compound	space group	method	result
elpasolite-type (NH4)2NaGaF6	-	r2SCAN + spin-orbit coupling	valence split off energy 0.032 eV; valence spin splitting 0.00 meV; valence spin splitting coefficient α 0.00 eV Å; conduction spin splitting 0.00 meV; conduction spin splitting coefficient α 0.00 eV Å
Bi6AsO12	R-3	r2SCAN	quadrupole coupling size (As) 4.37 MHz; highest NQR line (As) 2.19 MHz
La4Ni3Ir	Pmm2	r2SCAN	width of hyperbolic range 0.00 eV; mean interband ε2 from 800 to 2500 nm 27
CaMg5	P6/mmm	r2SCAN	shear modulus 24.2 GPa; Young's modulus 58.4 GPa; Poisson ratio 0.21; density 1.68 g/cm³; hydrostatic bulk modulus 33.2 GPa; universal anisotropy index 0.15
Ti4Mn3Ir	Pmmm	r2SCAN	site moments (Ir) 0.09 μB
NbMo2Te4Se2	R3m	r2SCAN+rVV10	shear modulus 27.1 GPa; Young's modulus 66.3 GPa; Poisson ratio 0.23; density 7.19 g/cm³; hydrostatic bulk modulus 31.8 GPa; universal anisotropy index 2.7
SrCu2In	R-3m	r2SCAN	mean Bader basin volume (Sr) 21.9 Å³; mean Bader basin volume (Cu) 21.0 Å³; mean Bader basin volume (In) 28.8 Å³
Er4Ni2InGe4	C2/m	r2SCAN	electrons per atom (filled shells, Er 5d) 2.2; band centre from the Fermi level (filled shells, Er 5d) -2.67 eV; electrons per atom (filled shells, Ni 3d) 8.9; band centre from the Fermi level (filled shells, Ni 3d) -2.01 eV; electrons per atom (filled shells, In 5s) 1.0; band centre from the Fermi level (filled shells, In 5s) -6.17 eV